First-principles data

Formula, Space group, System, Method, Remark, Result
Mn2TeO6, P4_2/mnm, -3% [110] uniaxial strain, GGA-PBEsol, doubtful, density of states within about 0.4 eV of the Fermi level 0.259 states/eV per atom; spin polarisation near the Fermi level -10.48 %
TaNb2C3 (tantalum niobium carbide), Cm, -, GGA-PBE, -, density of states within about 0.4 eV of the Fermi level 0.437 states/eV per atom